DFT results

With DFT (r2SCAN), we obtain for BiGa4Pd15 (space group P4/mmm) a calculated E_gap of 0.00 eV.
With DFT (r2SCAN), we obtain for ordered RuSb0.5As1.5 (space group Pm) a calculated E_gap of 0.32 eV.
Calculations on Ru2RaXe5F22 (space group Fmmm) with DFT (r2SCAN) yield a calculated E_gap of 2.10 eV.
With hybrid DFT (HSE06), we obtain for MgS2 (space group Pa-3) a calculated E_gap of 3.53 eV.
With hybrid DFT (HSE06), we obtain for Sm2Ti2O5S2 (space group I4/mmm) (remark: 4f levels left out) a calculated E_gap of 1.97 eV. Experiment gives it a band gap of 2.0 eV.
Calculations on Sn2Ba2S5 (space group C2/m) with hybrid DFT (HSE06) yield a calculated E_gap of 0.27 eV.
Calculations on GaBa2AsTe5 (space group Cmc21) with r²SCAN+rVV10 yield a calculated E_gap of 0.96 eV.
Calculations on MnCoSr2O6 (space group I4/mmm) with hybrid DFT (HSE06) yield a calculated E_gap of 0.00 eV.
Calculations on C12H12Br4N2O4 (space group C2/c) with hybrid DFT (HSE06) yield a calculated E_gap of 4.52 eV.
With r²SCAN+U, we obtain for KMnCmWO6 (space group P21) a calculated E_gap of 2.37 eV.
Calculations on Y2TmCs3S6 (space group C2/m) with hybrid DFT (HSE06) (remark: 4f levels left out) yield a calculated E_gap of 3.04 eV.
Calculations on Mn2RuC6N6 (space group P-31m) with hybrid DFT (HSE06) yield a calculated E_gap of 4.54 eV.
Calculations on PaPmSr2S6 (space group P21/c) with r²SCAN+rVV10 (remark: 4f levels left out) yield a calculated E_gap of 2.26 eV.
Calculations on ZnBaRbF6 (space group Imma) with hybrid DFT (HSE06) yield a calculated E_gap of 1.60 eV.
With hybrid DFT (HSE06), we obtain for HgAsP (space group P1) a calculated E_gap of 0.48 eV.
Calculations on HfTi2N4 (space group Cmcm) with hybrid DFT (HSE06) yield a calculated E_gap of 0.00 eV.